Computed values

Task: estimate the r²SCAN result for lutetium oxysulphide (No. 164) (temperature: 300).
Answer: lattice thermal conductivity in its best direction at 300 K by the Boltzmann equation in r2SCAN 16.85 W/(m K), lattice thermal conductivity in its worst direction at 300 K by the Boltzmann equation in r2SCAN 10.72 W/(m K), ratio of the best direction's lattice thermal conductivity to the worst's at 300 K by the Boltzmann equation in r2SCAN 1.57, mean lattice thermal conductivity with one isotope of each element at 300 K by the Boltzmann equation in r2SCAN 14.85 W/(m K), mean width of the phonons, as a share of their frequency, at 300 K by the Boltzmann equation in r2SCAN 1.1 % and share of the lattice thermal conductivity that is tunnelling between modes at 300 K by the Boltzmann equation in r2SCAN 1 %

Task: estimate the r²SCAN result for Y2Zn3P4 (No. 194) (temperature: 300).
Answer: lattice thermal conductivity in its best direction at 300 K by the Boltzmann equation in r2SCAN 9.02 W/(m K), mean lattice thermal conductivity with one isotope of each element at 300 K by the Boltzmann equation in r2SCAN 7.17 W/(m K), share of the heat-carrying phonons' scattering that is by four-phonon collisions at 300 K by the Boltzmann equation in r2SCAN 10 % and free path beyond which half of the heat is carried at 300 K by the Boltzmann equation in r2SCAN 33.6 nm

Q: What does r²SCAN give for Zn2GaSbN4 (No. 7) (temperature: 300)?
A: The lattice thermal conductivity in its best direction at 300 K by the Boltzmann equation in r2SCAN is 57.62 W/(m K), the mean lattice thermal conductivity with one isotope of each element at 300 K by the Boltzmann equation in r2SCAN is 56.69 W/(m K), the share of the heat-carrying phonons' scattering that is by four-phonon collisions at 300 K by the Boltzmann equation in r2SCAN is 5 % and the free path beyond which half of the heat is carried at 300 K by the Boltzmann equation in r2SCAN is 427.2 nm.

Q: What does r²SCAN give for DyBiThO2 (No. 129) (temperature: 300)?
A: The lattice thermal conductivity in its best direction at 300 K by the Boltzmann equation in r2SCAN is 7.28 W/(m K), the mean lattice thermal conductivity with one isotope of each element at 300 K by the Boltzmann equation in r2SCAN is 5.62 W/(m K), the share of the heat-carrying phonons' scattering that is by four-phonon collisions at 300 K by the Boltzmann equation in r2SCAN is 8 % and the free path beyond which half of the heat is carried at 300 K by the Boltzmann equation in r2SCAN is 19.6 nm.

Task: estimate the r²SCAN result for WTeO6 (No. 148) (temperature: 300).
Answer: lattice thermal conductivity in its best direction at 300 K by the Boltzmann equation in r2SCAN 34.14 W/(m K), mean lattice thermal conductivity with one isotope of each element at 300 K by the Boltzmann equation in r2SCAN 28.02 W/(m K), share of the heat-carrying phonons' scattering that is by four-phonon collisions at 300 K by the Boltzmann equation in r2SCAN 3 % and free path beyond which half of the heat is carried at 300 K by the Boltzmann equation in r2SCAN 43.8 nm

Q: What does r²SCAN give for ScGaO3 (No. 160) (temperature: 300)?
A: The lattice thermal conductivity in its best direction at 300 K by the Boltzmann equation in r2SCAN is 15.26 W/(m K), the mean lattice thermal conductivity with one isotope of each element at 300 K by the Boltzmann equation in r2SCAN is 13.92 W/(m K), the share of the heat-carrying phonons' scattering that is by four-phonon collisions at 300 K by the Boltzmann equation in r2SCAN is 7 % and the free path beyond which half of the heat is carried at 300 K by the Boltzmann equation in r2SCAN is 49.8 nm.

Q: What does r2SCAN+rVV10 give for Cs4CdP2 (No. 166) (temperature: 300)?
A: The lattice thermal conductivity in its best direction at 300 K by the Boltzmann equation in r2SCAN is 0.80 W/(m K), the lattice thermal conductivity in its worst direction at 300 K by the Boltzmann equation in r2SCAN is 0.62 W/(m K), the ratio of the best direction's lattice thermal conductivity to the worst's at 300 K by the Boltzmann equation in r2SCAN is 1.29, the mean lattice thermal conductivity with one isotope of each element at 300 K by the Boltzmann equation in r2SCAN is 0.74 W/(m K), the mean width of the phonons, as a share of their frequency, at 300 K by the Boltzmann equation in r2SCAN is 4.1 % and the share of the lattice thermal conductivity that is tunnelling between modes at 300 K by the Boltzmann equation in r2SCAN is 11 %.

Q: What does r²SCAN give for lithium metaborate (No. 122) (temperature: 300)?
A: The lattice thermal conductivity in its best direction at 300 K by the Boltzmann equation in r2SCAN is 37.78 W/(m K), the mean lattice thermal conductivity with one isotope of each element at 300 K by the Boltzmann equation in r2SCAN is 36.41 W/(m K), the share of the heat-carrying phonons' scattering that is by four-phonon collisions at 300 K by the Boltzmann equation in r2SCAN is 4 % and the free path beyond which half of the heat is carried at 300 K by the Boltzmann equation in r2SCAN is 72.2 nm.

Task: estimate the r²SCAN result for lithium platinate (No. 12) (temperature: 300).
Answer: lattice thermal conductivity in its best direction at 300 K by the Boltzmann equation in r2SCAN 4.73 W/(m K), lattice thermal conductivity in its worst direction at 300 K by the Boltzmann equation in r2SCAN 2.92 W/(m K), ratio of the best direction's lattice thermal conductivity to the worst's at 300 K by the Boltzmann equation in r2SCAN 1.62, mean lattice thermal conductivity with one isotope of each element at 300 K by the Boltzmann equation in r2SCAN 4.11 W/(m K), mean width of the phonons, as a share of their frequency, at 300 K by the Boltzmann equation in r2SCAN 5.4 % and free path beyond which half of the heat is carried at 300 K by the Boltzmann equation in r2SCAN 17.8 nm

Task: estimate the r²SCAN result for BeSnB2O5 (No. 14) (temperature: 300).
Answer: lattice thermal conductivity in its best direction at 300 K by the Boltzmann equation in r2SCAN 6.17 W/(m K), mean lattice thermal conductivity with one isotope of each element at 300 K by the Boltzmann equation in r2SCAN 3.96 W/(m K), share of the heat-carrying phonons' scattering that is by four-phonon collisions at 300 K by the Boltzmann equation in r2SCAN 9 % and free path beyond which half of the heat is carried at 300 K by the Boltzmann equation in r2SCAN 9.4 nm

Task: estimate the r²SCAN result for zinc titanium nitride (No. 122) (temperature: 300).
Answer: lattice thermal conductivity in its best direction at 300 K by the Boltzmann equation in r2SCAN 30.09 W/(m K), lattice thermal conductivity in its worst direction at 300 K by the Boltzmann equation in r2SCAN 26.65 W/(m K), ratio of the best direction's lattice thermal conductivity to the worst's at 300 K by the Boltzmann equation in r2SCAN 1.13, mean lattice thermal conductivity with one isotope of each element at 300 K by the Boltzmann equation in r2SCAN 28.89 W/(m K), mean width of the phonons, as a share of their frequency, at 300 K by the Boltzmann equation in r2SCAN 1.1 % and free path beyond which half of the heat is carried at 300 K by the Boltzmann equation in r2SCAN 162.9 nm

Q: What does r2SCAN+rVV10 give for KAgMgTe2 (No. 119)?
A: The lattice thermal conductivity in its best direction at 300 K by the Boltzmann equation in r2SCAN is 0.85 W/(m K).

Task: estimate the r²SCAN result for thorium nitride fluoride (No. 166) (temperature: 300).
Answer: lattice thermal conductivity in its best direction at 300 K by the Boltzmann equation in r2SCAN 10.32 W/(m K), lattice thermal conductivity in r2SCAN at 300 K in the worst direction 4.70 W/(m K), ratio of the lattice thermal conductivity in r2SCAN at 300 K in the best direction to that in the worst 2.2, mean lattice thermal conductivity with one isotope of each element at 300 K by the Boltzmann equation in r2SCAN 8.44 W/(m K), mean width of the phonons, as a share of their frequency, in r2SCAN at 300 K 1.6 % and share of the lattice thermal conductivity that is tunnelling between modes at 300 K by the Boltzmann equation in r2SCAN 2 %

Q: What does r²SCAN give for RbAgO (No. 139) (temperature: 300)?
A: The lattice thermal conductivity in its best direction at 300 K by the Boltzmann equation in r2SCAN is 1.94 W/(m K), the lattice thermal conductivity in its worst direction at 300 K by the Boltzmann equation in r2SCAN is 1.85 W/(m K), the ratio of the best direction's lattice thermal conductivity to the worst's at 300 K by the Boltzmann equation in r2SCAN is 1.05, the mean lattice thermal conductivity with one isotope of each element at 300 K by the Boltzmann equation in r2SCAN is 1.89 W/(m K), the mean width of the phonons, as a share of their frequency, in r2SCAN at 300 K is 2.9 % and the share of the lattice thermal conductivity that is tunnelling between modes in r2SCAN at 300 K is 8 %.

Task: estimate the r²SCAN result for Ir2S3 (R-3c) (temperature: 300).
Answer: lattice thermal conductivity in its best direction at 300 K by the Boltzmann equation in r2SCAN 33.16 W/(m K), lattice thermal conductivity in its worst direction at 300 K by the Boltzmann equation in r2SCAN 31.46 W/(m K), ratio of the best direction's lattice thermal conductivity to the worst's at 300 K by the Boltzmann equation in r2SCAN 1.05, mean lattice thermal conductivity with one isotope of each element at 300 K by the Boltzmann equation in r2SCAN 32.78 W/(m K), mean width of the phonons, as a share of their frequency, at 300 K by the Boltzmann equation in r2SCAN 0.3 % and share of the lattice thermal conductivity that is tunnelling between modes at 300 K by the Boltzmann equation in r2SCAN 0.0 %

Task: estimate the r²SCAN result for PrYO2Te (P4/nmm) (temperature: 300).
Answer: lattice thermal conductivity in its best direction at 300 K by the Boltzmann equation in r2SCAN 5.65 W/(m K), mean lattice thermal conductivity with one isotope of each element at 300 K by the Boltzmann equation in r2SCAN 4.29 W/(m K), share of the heat-carrying phonons' scattering that is by four-phonon collisions at 300 K by the Boltzmann equation in r2SCAN 8 % and free path beyond which half of the heat is carried at 300 K by the Boltzmann equation in r2SCAN 6.1 nm

Task: estimate the r2SCAN+rVV10 result for NbS2F2 (No. 2) (temperature: 300).
Answer: lattice thermal conductivity in its best direction at 300 K by the Boltzmann equation in r2SCAN 23.46 W/(m K), mean lattice thermal conductivity with one isotope of each element at 300 K by the Boltzmann equation in r2SCAN 13.53 W/(m K), share of the heat-carrying phonons' scattering that is by four-phonon collisions at 300 K by the Boltzmann equation in r2SCAN 5 % and free path beyond which half of the heat is carried at 300 K by the Boltzmann equation in r2SCAN 75.5 nm

Q: What does r²SCAN give for magnesium difluoride (No. 205) (temperature: 300)?
A: The lattice thermal conductivity in its best direction at 300 K by the Boltzmann equation in r2SCAN is 9.76 W/(m K), the lattice thermal conductivity in its worst direction at 300 K by the Boltzmann equation in r2SCAN is 9.76 W/(m K), the ratio of the best direction's lattice thermal conductivity to the worst's at 300 K by the Boltzmann equation in r2SCAN is 1.00, the mean lattice thermal conductivity with one isotope of each element at 300 K by the Boltzmann equation in r2SCAN is 9.86 W/(m K), the mean width of the phonons, as a share of their frequency, in r2SCAN at 300 K is 1.7 % and the share of the lattice thermal conductivity that is tunnelling between modes at 300 K by the Boltzmann equation in r2SCAN is 9 %.

Task: estimate the r²SCAN result for LuCo3O6 (No. 63) (temperature: 300).
Answer: lattice thermal conductivity in its best direction at 300 K by the Boltzmann equation in r2SCAN 47.93 W/(m K), mean lattice thermal conductivity with one isotope of each element at 300 K by the Boltzmann equation in r2SCAN 34.01 W/(m K), share of the heat-carrying phonons' scattering that is by four-phonon collisions at 300 K by the Boltzmann equation in r2SCAN 2 % and free path beyond which half of the heat is carried at 300 K by the Boltzmann equation in r2SCAN 40.1 nm

Q: What does r²SCAN give for Cd4Al6O12Se (I-43m) (temperature: 300)?
A: The lattice thermal conductivity in its best direction at 300 K by the Boltzmann equation in r2SCAN is 7.79 W/(m K), the mean lattice thermal conductivity with one isotope of each element at 300 K by the Boltzmann equation in r2SCAN is 7.89 W/(m K), the share of the heat-carrying phonons' scattering that is by four-phonon collisions at 300 K by the Boltzmann equation in r2SCAN is 8 % and the free path beyond which half of the heat is carried at 300 K by the Boltzmann equation in r2SCAN is 168.2 nm.

Q: What does r²SCAN give for SrRh2O4 (No. 59) (temperature: 300, grain: 20)?
A: The lattice thermal conductivity in its best direction at 300 K by the Boltzmann equation in r2SCAN is 36.76 W/(m K), the mean lattice thermal conductivity with one isotope of each element at 300 K by the Boltzmann equation in r2SCAN is 23.39 W/(m K), the share of the heat-carrying phonons' scattering that is by four-phonon collisions at 300 K by the Boltzmann equation in r2SCAN is 4 % and the free path beyond which half of the heat is carried at 300 K by the Boltzmann equation in r2SCAN is 33.2 nm.

Q: What does r²SCAN give for LiMgVO4 (No. 63)?
A: The lattice thermal conductivity in its best direction at 300 K by the Boltzmann equation in r2SCAN is 8.90 W/(m K), the free path beyond which half of the heat is carried at 300 K by the Boltzmann equation in r2SCAN is 22.6 nm, the mean lattice thermal conductivity with one isotope of each element at 300 K by the Boltzmann equation in r2SCAN is 8.30 W/(m K) and the share of the heat-carrying phonons' scattering that is by four-phonon collisions at 300 K by the Boltzmann equation in r2SCAN is 8 %.

Q: What does r²SCAN give for ordered K2Mg0.5Zn0.5O2 (No. 50) (temperature: 300)?
A: The lattice thermal conductivity in its best direction at 300 K by the Boltzmann equation in r2SCAN is 2.39 W/(m K), the mean lattice thermal conductivity with one isotope of each element at 300 K by the Boltzmann equation in r2SCAN is 1.65 W/(m K), the share of the heat-carrying phonons' scattering that is by four-phonon collisions at 300 K by the Boltzmann equation in r2SCAN is 18 % and the free path beyond which half of the heat is carried at 300 K by the Boltzmann equation in r2SCAN is 2.7 nm.

Task: estimate the r²SCAN result for LaPa3O9 (No. 156) (temperature: 300).
Answer: lattice thermal conductivity in its best direction at 300 K by the Boltzmann equation in r2SCAN 5.86 W/(m K), lattice thermal conductivity in its worst direction at 300 K by the Boltzmann equation in r2SCAN 2.79 W/(m K), ratio of the best direction's lattice thermal conductivity to the worst's at 300 K by the Boltzmann equation in r2SCAN 2.10, mean lattice thermal conductivity with one isotope of each element at 300 K by the Boltzmann equation in r2SCAN 4.84 W/(m K), mean width of the phonons, as a share of their frequency, at 300 K by the Boltzmann equation in r2SCAN 2.6 % and share of the lattice thermal conductivity that is tunnelling between modes at 300 K by the Boltzmann equation in r2SCAN 11 %